DFT results

With HSE06 on r2SCAN geometries, we obtain for a Ga atom (neighbours O at 1.82, 1.93 and 1.95 Å; nearest metal Ga at 2.87 Å; 1.9 Å from the defect) with the most spin in its sphere at an O vacancy holding one H (charge 0; as H on metal; the missing O was bonded to 1 Ga and 3 Zn; nearest metals Zn at 1.8 Å, Zn at 1.9 Å, Ga at 1.9 Å, Ga at 2.9 Å and Zn at 3.0 Å) in a-GaZnO (Ga:Zn = 1:1) (remark: not checked against measurements; a learned potential made the glass; it may ionize in a larger cell; this method's Ga and In couplings were 30 to 70% too small in two measured radicals; the isotropic part lacks core polarization; this form is never the stable one in HSE06) an isotropic ⁶⁹Ga hyperfine coupling of 3901 MHz, a principal ⁶⁹Ga hyperfine value (smallest in size) of 3830 MHz, a principal ⁶⁹Ga hyperfine value (middle in size) of 3831 MHz and a principal ⁶⁹Ga hyperfine value (largest in size) of 4043 MHz. Calculations on brittle cleavage parallel to the (10-11) crystallographic plane of rhenium (Re) in P6_3/mmc (cut between atomic planes 1.75 Å apart) with PBEsol on rescaled r2SCAN geometries (remark: not checked against measurements; in r2SCAN the structure is unstable, or nearly so, even before it's strained) yield a relaxed work of separation (both faces together, in the 1×1 cell) of 7.42 J/m², a rigid work of separation (both faces together, unrelaxed) of 7.60 J/m² and a peak traction (in rigid separation, estimated at r2SCAN's peak opening) of 50.1 GPa. With rev-vdW-DF2, we obtain for subsurface O interstitial in Ru(10-11) (the most weakly bound atom of an adsorbed layer of 10.6 O atoms/nm² (7 per cell), with the others left on the surface, most stable site 2.15 to 4.3 Å deep) (remark: this method missed its lab check on pure metals) an energy relative to O on the surface of 2.80 eV. With harmonic transition-state theory on optB88-vdW//rev-vdW-DF2, we obtain for the reaction O2* → 2 O* on Si-terminated Mo3Si(110) precovered with 17.0 O per nm² (1.35 nm² cell) (remark: the same calculation in rev-vdW-DF2 missed its lab check on clean surfaces' barriers; the layer has a lower arrangement that the search missed; the surface itself rearranges; counts from the reactant's rearranged layer; the search may have missed a lower arrangement of the layer; may include a further rebuilding of the surface; any barrier to entering the layer is left out) a log10 of the reaction probability per collision from the gas (300 °C, if the layer doesn't block it) of 0.0.